Calculated properties

## a-In-Zn-O (cation ratio In:Zn = 5:1), O atom (bonded to 3 In and 1 Zn; 2.52 Å from the defect) at an O vacancy (charge 0; the missing O was bonded to 3 In; nearest metals In at 1.8 Å, In at 1.9 Å, In at 2.2 Å, Zn at 3.4 Å and Zn at 3.5 Å)
LAK on r²SCAN geometries results
remark: such values missed their lab check; a learned potential made the glass; it may ionize in a larger cell; includes a lasting rearrangement of the glass
¹⁷O quadrupole coupling constant (C_Q): -2.21 MHz

## a-Ga-Zn-O (cation ratio Ga:Zn = 1:5), O atom (bonded to 3 Zn; to 4 Zn without the defect; 2.69 Å from the defect) at an O vacancy (charge 0; the missing O was bonded to 4 Zn; nearest metals Zn at 1.6 Å, Zn at 1.7 Å, Zn at 1.9 Å, Zn at 2.4 Å and Zn at 3.1 Å)
LAK on r²SCAN geometries results
remark: such values missed their lab check; a learned potential made the glass
¹⁷O quadrupole coupling constant (C_Q): 3.07 MHz